| compound | space group | case | functional | result |
|---|---|---|---|---|
| tetragonal Nb5Ge3 | I4/mcm | +1% biaxial strain in the (100) plane | DFT-HSE06 | density of states within about 0.4 eV of the Fermi energy 0.353 states/eV per atom; E_strained − E_unstrained 4.220 meV/atom; average in-plane stress (σxx + σyy)/2 (tensile > 0) 4.014 GPa |
| FeIn5 | I4/mcm | - | DFT-PBEsol | density of states within about 0.4 eV of the Fermi energy 0.664 states/eV per atom; spin polarisation near the Fermi level -46.37 %; modulus of rigidity (Hill average) 23.42 GPa; VRH-averaged elastic modulus E 62.17 GPa; elastic stiffness constant C11 89.42 GPa; elastic stiffness constant C12 39.61 GPa |
| Fe6GaAl5 | Cmmm | spins ferromagnetic | DFT-PBEsol | density of states within about 0.4 eV of the Fermi energy 1.132 states/eV per atom; spin polarisation near the Fermi level -58.25 %; largest on-site spin moment 0.873 μ_B |
| hexagonal HfZrCu2Ga2 | P-6m2 | P-6m2 order with 50% unlike pairs | rev-vdW-DF2 | density of states within about 0.4 eV of the Fermi energy 0.658 states/eV per atom |